Simulation summary

Pt<sub>2</sub>Ni<sub>2</sub>Cu<sub>2</sub>Al<sub>9</sub> (space group P-3m1, No. 164), Ga<sub>Al</sub> center (next to 6 Ni), substitution level 1/27
functional: SevenNet-0 (machine-learned potential)
substitution energy E<sub>sub</sub>: 0.35 eV

ZrTa<sub>2</sub>N (space group P4/nmm, No. 129)
functional: r2SCAN
cell volume per atom: 15.4 Å³/atom

Co<sub>3</sub>PdPtNi<sub>3</sub> (space group Fmmm, No. 69)
functional: PET-OMat-S (machine-learned potential)
cell volume per atom: 12.1 Å³/atom

MgTiPdIn (space group P4mm, No. 99)
functional: vdW-DF-C09
DOS within ~0.4 eV of E<sub>F</sub>: 0.796 states/eV per atom

Al<sub>12</sub>Co<sub>2</sub>Ni (space group C2/m, No. 12)
functional: EAM (force field)
remark: doubtful: it relaxed to a cell whose proportions differ from the given one's by over 8%
S-wave velocity of the polycrystalline material: 3.337 km s⁻¹
Debye temperature from elastic constants: 450.9 K

MgZnSe2 (space group Pna21), (010) surface, 8.2 Å film
functional: PBEsol
ionization energy: 6.11 eV

(10-10)-oriented RuZn<sub>2</sub>Si surface (space group P6<sub>3</sub>/mmc, No. 194), film thickness 10.3 Å
functional: HSE06
work function: 4.29 eV

Ti<sub>5</sub>Hf<sub>2</sub>C<sub>2</sub>N<sub>5</sub> (space group P-1, No. 2), S<sub>N</sub> center (next to 6 Ti), substitution level 1/10
functional: r2SCAN
a-axis lattice constant: 3.141 Å
unit-cell parameter b: 6.975 Å
c lattice constant: 7.608 Å
doped-site bond distance d<sub>avg</sub>, averaged over the 6 nearest neighbours: 2.358 Å
volume change per atom: 3.689 %

La<sub>12</sub>Y<sub>3</sub>Sc (space group P4/mmm, No. 123), Vac<sub>Y</sub>[0] center (site 2 of 2), 32-atom simulation cell
functional: r2SCAN
DOS within ~0.4 eV of E<sub>F</sub>: 1.453 states/eV per atom

Al<sub>5</sub>PSb<sub>2</sub>As<sub>2</sub> (space group Cm, No. 8)
functional: WC
hole effective mass m<sub>h</sub>* harmonically averaged over directions: 0.320 m_0
energy of mixing ΔE<sub>mix</sub> (reference states: Al<sub>5</sub>PAs<sub>4</sub> and Al<sub>5</sub>PSb<sub>4</sub>, both in space group Imm2): 17.13 meV atom⁻¹

Sc3Mo4 (space group I4/mmm)
functional: PBEsol
cell volume per atom: 18.1 Å³/atom

(100)-oriented Sc<sub>2</sub>ZrAl<sub>5</sub> surface (space group I4/mmm, No. 139), film thickness 10.2 Å
functional: r²SCAN+D3(BJ)-ATM+SOC
work function: 3.82 eV

Na<sub>2</sub>ZnGeO<sub>4</sub> (space group Pc, No. 7), Zn<sub>Na</sub>[0] center (site 1 of 2), 32-atom supercell, referenced to the pure elements
functional: HSE06
remark: doubtful: it includes the strain energy of another functional's geometry
formation energy E<sub>f</sub>: 2.60 eV

Cs4PdPtTe4 (space group C2/m)
functional: TM
hole effective mass m<sub>h</sub>* harmonically averaged over directions: 1.229 m_0
energy of mixing ΔE<sub>mix</sub> (reference states: Cs<sub>2</sub>PdTe<sub>2</sub> and Cs<sub>2</sub>PtTe<sub>2</sub>, both in space group Immm): 1.652 meV atom⁻¹

Ta<sub>2</sub>NbN<sub>3</sub> (space group P-6, No. 174), Pb<sub>Nb</sub> center, substitution level 1/6
functional: r2SCAN
a-axis lattice constant: 5.257 Å
c lattice constant: 2.962 Å
doped-site bond distance d<sub>avg</sub>, averaged over the 6 nearest neighbours: 2.397 Å
volume change per atom: 3.230 %

magnesium bismuthide (Mg<sub>3</sub>Bi<sub>2</sub>), (0001) slab, thickness of about 14 Å, with substitution of the outermost Bi by Sb
functional: BEEF-vdW
CBM depth below vacuum: 5.02 eV